First-principles data

## Au5 Cu6 Mn1(0 0 1) surface (Immm), 5.9 Å slab
DFT-r2SCAN results
mean distance to the nearest neighbour: 2.641 Å
distance between the film's outermost nuclei: 4.086 Å
shortest distance between two atoms: 2.611 Å

## Bi1 Ga1 Te2(101̄0) surface (R3̄m), 7.6 Å slab
DFT-r2SCAN results
mean distance to the nearest neighbour: 2.935 Å
distance between the film's outermost nuclei: 7.322 Å
shortest distance between two atoms: 2.834 Å

## Ir5 Ti6(0 1 0) surface (Cmmm), 12.7 Å slab
DFT-r2SCAN results
mean distance to the nearest neighbour: 2.580 Å
distance between the film's outermost nuclei: 10.85 Å
shortest distance between two atoms: 2.448 Å

## Al1 Hf2 Ni4 Zn1(101̄0) surface (P3̄m1), 7.0 Å slab
DFT-r2SCAN results
mean distance to the nearest neighbour: 2.406 Å
distance between the film's outermost nuclei: 5.597 Å
shortest distance between two atoms: 2.346 Å

## Ag2 Al1 Cu1 Sc4(112̄0) surface (R3̄m), 7.1 Å slab
DFT-r2SCAN results
mean distance to the nearest neighbour: 2.812 Å
distance between the film's outermost nuclei: 5.228 Å
shortest distance between two atoms: 2.666 Å

## Al8 Fe1 Rh2, thin (001)-oriented layer, thickness: approx. 11 Å, indexing: ordered cell, substitution: Ga for outermost Al
DFT-PBEsol results
mean distance to the nearest neighbour: 2.478 Å
height between the outermost atoms: 9.340 Å
distance from a replaced site to the nearest atom of the rest of the film: 2.564 Å

## Mn2Ga2Si (P-3m1), (0001) surface, 5.0 Å film
DFT-r2SCAN results
mean distance to the nearest neighbour: 2.534 Å
distance between the film's outermost nuclei: 3.954 Å
shortest distance between two atoms: 2.488 Å

## MoCo5 (P-62m), (10-10) surface, 3.8 Å film
DFT-r2SCAN results
mean distance to the nearest neighbour: 2.429 Å
distance between the film's outermost nuclei: 2.536 Å
shortest distance between two atoms: 2.377 Å

## C2 Ga2 Mo3 V1(112̄0) surface (P3m1), 4.5 Å slab
DFT-r2SCAN results
mean distance to the nearest neighbour: 2.168 Å
distance between the film's outermost nuclei: 3.316 Å
shortest distance between two atoms: 1.960 Å

## Au2 Ga2 Hf1 La1(112̄0) surface (P6̄m2), 4.4 Å slab
DFT-r2SCAN results
mean distance to the nearest neighbour: 2.838 Å
distance between the film's outermost nuclei: 2.711 Å
shortest distance between two atoms: 2.750 Å

## CoPTe (P213), (001) surface, 5.8 Å film
DFT-r2SCAN results
mean distance to the nearest neighbour: 2.274 Å
distance between the film's outermost nuclei: 4.467 Å
shortest distance between two atoms: 2.128 Å

## Fe1 Nb5(1 0 0) surface (Cmmm), 9.1 Å slab
DFT-PBEsol results
mean distance to the nearest neighbour: 2.665 Å
distance between the film's outermost nuclei: 6.941 Å
shortest distance between two atoms: 2.567 Å

## Mg4 Mn1 S1 Te4(1 0 0) surface (I4̄), 4.9 Å slab
DFT-PBEsol results
mean distance to the nearest neighbour: 2.595 Å
distance between the film's outermost nuclei: 3.773 Å
shortest distance between two atoms: 2.450 Å

## Mo1 N1 Nb1(1 0 1) surface (P4/nmm), 11.4 Å slab
DFT-r2SCAN results
mean distance to the nearest neighbour: 2.122 Å
distance between the film's outermost nuclei: 10.33 Å
shortest distance between two atoms: 1.959 Å

## Ag1 Al1 Co1 Ti1(1 1 0) surface (P4mm), 12.1 Å slab
DFT-r2SCAN results
mean distance to the nearest neighbour: 2.497 Å
distance between the film's outermost nuclei: 10.31 Å
shortest distance between two atoms: 2.330 Å

## Cl2 Cs2 I2 Sn1(1 0 0) surface (I4/mmm), 11.1 Å slab
DFT-HSE06 results
mean distance to the nearest neighbour: 3.068 Å
distance between the film's outermost nuclei: 8.929 Å
shortest distance between two atoms: 2.575 Å

## dimanganese boride(0 1 0) surface (Fddd), 3.5 Å slab
DFT-r2SCAN results
mean distance to the nearest neighbour: 2.002 Å
distance between the film's outermost nuclei: 2.912 Å
shortest distance between two atoms: 1.793 Å

## Al1 Pd2 Sr1(0 1 0) surface (Pmmn), 3.4 Å slab
DFT-r2SCAN results
mean distance to the nearest neighbour: 2.710 Å
distance between the film's outermost nuclei: 2.656 Å
shortest distance between two atoms: 2.526 Å

## Au4 Cu1(0 0 1) surface (I4/mmm), 9.7 Å slab
DFT-r2SCAN results
mean distance to the nearest neighbour: 2.760 Å
distance between the film's outermost nuclei: 7.667 Å
shortest distance between two atoms: 2.678 Å

## Au3 Pd4, thin (001)-oriented layer, slab thickness ca. 10 Å, Miller indices {110} in the underlying cubic lattice, Ag substitution at the outermost Pd positions
DFT-PBEsol results
mean distance to the nearest neighbour: 2.786 Å
height between the outermost atoms: 8.495 Å
distance from a replaced site to the nearest atom of the rest of the film: 2.777 Å

## Al1 Ru1 Zr1(1 0 0) surface (Cmcm), 8.2 Å slab
DFT-r2SCAN results
mean distance to the nearest neighbour: 2.571 Å
distance between the film's outermost nuclei: 6.309 Å
shortest distance between two atoms: 2.545 Å

## Se6 Tl1 U2(1 0 0) surface (Immm), 5.9 Å slab
DFT-PBEsol results
mean distance to the nearest neighbour: 2.674 Å
distance between the film's outermost nuclei: 3.902 Å
shortest distance between two atoms: 2.329 Å

## Au1 In1 Ni2(101̄0) surface (P6mm), 5.8 Å slab
DFT-r2SCAN results
mean distance to the nearest neighbour: 2.500 Å
distance between the film's outermost nuclei: 4.303 Å
shortest distance between two atoms: 2.433 Å

## Ca1 P1 S3 (C2/m), atomically thin sheet, 1 monolayer
rev-vdW-DF2 results
mean distance to the nearest neighbour: 2.205 Å
height between the outermost atoms: 3.391 Å
lattice constant a: 6.513 Å

## PtSbAs (P213), (001) surface, 6.2 Å film
DFT-r2SCAN results
mean distance to the nearest neighbour: 2.500 Å
distance between the film's outermost nuclei: 4.532 Å
shortest distance between two atoms: 2.425 Å

## Ca2 Ga2 Sr1(1 0 0) surface (I4/mmm), 14.5 Å slab
DFT-r2SCAN results
mean distance to the nearest neighbour: 2.891 Å
distance between the film's outermost nuclei: 12.80 Å
shortest distance between two atoms: 2.337 Å

## Sc4FeZn3 (P4/mmm), (110) surface, 9.1 Å film
DFT-PBEsol results
mean distance to the nearest neighbour: 2.694 Å
distance between the film's outermost nuclei: 6.998 Å
shortest distance between two atoms: 2.490 Å

## La1 Te4 Tl5(0 1 0) surface (C2/m), 6.9 Å slab
DFT-r2SCAN results
mean distance to the nearest neighbour: 3.171 Å
distance between the film's outermost nuclei: 6.008 Å
shortest distance between two atoms: 3.040 Å

## Co4 Cu1(101̄1) surface (R3̄m), 8.5 Å slab
DFT-PBEsol results
mean distance to the nearest neighbour: 2.373 Å
distance between the film's outermost nuclei: 7.714 Å
shortest distance between two atoms: 2.333 Å

## Mn3 Ni1(0001) surface (P6₃/mmc), 7.8 Å slab
DFT-r2SCAN results
mean distance to the nearest neighbour: 2.314 Å
distance between the film's outermost nuclei: 5.976 Å
shortest distance between two atoms: 2.268 Å

## Mo1 Ta3(1 0 0) surface (I4/mmm), 9.2 Å slab
DFT-r2SCAN results
mean distance to the nearest neighbour: 2.717 Å
distance between the film's outermost nuclei: 6.957 Å
shortest distance between two atoms: 2.660 Å

## B1 C1 Co1 Zr1(1 0 0) surface (P4/nmm), 5.0 Å slab
DFT-r2SCAN results
mean distance to the nearest neighbour: 1.810 Å
distance between the film's outermost nuclei: 3.391 Å
shortest distance between two atoms: 1.486 Å